compound	symmetry	case	method	remark	result
RbNaS	#129	Ba_{Rb}, optimal growth conditions for forming the defect	r²SCAN+rVV10 with HSE06 band edges	further charges may be stable	formation energy ΔEf with the Fermi level at the center of the bandgap -0.39 eV
USnSe4	#12	-	r²SCAN+rVV10	-	layer thickness between outermost atomic planes 3.19 Å; bulk interlayer spacing 6.24 Å; shortest interatomic distance between layers 3.82 Å
Cu4SiP8	I41/a	S on P's site, site 16f at 0.09 0.14 0.37	r²SCAN with HSE06 band edges	-	(+/0) thermodynamic transition level above the valence band edge 1.27 eV; (+/0) thermodynamic transition level below the conduction band edge 0.66 eV; (0/-) thermodynamic transition level above the valence band edge 1.48 eV; (0/-) thermodynamic transition level below the conduction band edge 0.44 eV
(100)-oriented Ca3Au2Ga4 surface	#12	terminated by Ca over Ga and, on the other side, terminated by Au over Ga	r²SCAN	-	average surface energy 0.92 J m⁻²; average of the principal surface stresses (mean of both faces, tension positive) 0.3 N/m
Sr3Al2P4	#15	Li_{Sr}, 4e (0, 0.1, 0.25)	r²SCAN with HSE06 band edges	-	(+/-) thermodynamic transition level above the valence band edge 0.42 eV; (+/-) thermodynamic transition level below the conduction band edge 1.55 eV
V0.267Mo0.733B	#63	disordered solid solution	r²SCAN	-	mixing energy -4.9 meV atom⁻¹; regular solution parameter Ω -0.050 eV per shared site; mass density 7.89 g/cm³; excess volume relative to Vegard's law 0.4 %
cubic Y2O3	Ia-3	Ca on Y's site next to Ca on Y's site	HSE06	-	defect magnetic moment μ in the q = 0 state 0 μ_B; defect magnetic moment μ in the q = -2 state 0 μ_B
MgCN2 (magnesium cyanamide)	#194	-	r²SCAN with HSE06 band edges	only lower bounds	p-type doping limit above the VBM 1.23 eV; n-type pinning energy below the conduction band minimum 0.69 eV
(11-22)-oriented HoHSe surface	#187	terminated by half a layer of HoHSe over HoHSe, from the bulk band edges	r²SCAN	4f levels left out	ionisation energy 4.57 eV
SrCa4P8	#12	C_{P}, 4i site at (0.45, 0, 0.34), under the growth conditions most favorable for the defect	r²SCAN with HSE06 band edges	-	formation energy ΔEf with the Fermi level at the center of the bandgap 3.01 eV
Tm3B5O12	#53	Be_{B}, 8i site at (0.2, 0.47, 0.15), under the growth conditions most favorable for the defect	r²SCAN with HSE06 band edges	further charges may be stable	E_form at the VBM (q = 0) 1.39 eV; E_form at the VBM (q = -1) 2.89 eV
(001)-oriented NbNi4P16 surface	#15	terminated by half a layer of Nb over P	r²SCAN	-	γ_surf 1.11 J m⁻²
CuMg2GaSe4	#121	Al_{Mg}, optimal growth conditions for forming the defect	r²SCAN with HSE06 band edges	further charges may be stable	E_form at the VBM (q = +1) -1.01 eV; E_form at the VBM (q = -1) 3.83 eV
η-Mo3Fe3N	#227	isolated P impurity	r²SCAN	it replaces Fe	enthalpy of solution at saturation -0.24 eV; ΔV -3.0 Å³ per solute atom
KNaTe	#62	Na_{K}	r²SCAN+rVV10 with HSE06 band edges	-	(+/0) thermodynamic transition level above the valence band edge 0.17 eV; (+/0) thermodynamic transition level below the conduction band edge 2.72 eV
SrLaGaS4	P21/m	(011) surface, ending in S over Sr	r²SCAN+rVV10	-	γ_surf 0.51 J m⁻²